O vacancy near the amorphous Al₂O₃/amorphous In₃GaZn₂O₈ interface, 0.6 Å from interface 2 on the amorphous In₃GaZn₂O₈ side
functional: hybrid DFT (HSE06)
remark: one site in one model; one charge is only metastable; the glass itself may hold the carrier; a lower structure may be missing; this method missed its lab check
(+2/+1) charge transition level above the a-In₃GaZn₂O₈ VBM: 2.98 eV
(+2/0) charge transition level above the a-In₃GaZn₂O₈ VBM: 2.63 eV